intermetallic MnAu2Sn3 (space group P-4m2, no. 115) was studied in DFT-r2SCAN, where its formation energy equals -0.1 eV per atom.